Calculated properties

[HSE06 hybrid DFT] adjacent substitutional cobalt (on the molybdenum site) and oxygen (on the sulfur site) in free-standing monolayer 2H-MoS₂: preferred charge state when the Fermi level lies at the middle of the band gap = 0.00 e, most positive stable charge state = 1 e, lowest accessible stable charge state q = -1 e